Crystal, Symmetry, Functional, Formation energy [eV per atom]
magnesium zirconium selenide (MgZrSe₂), No. 194, GGA-PBEsol, -1.30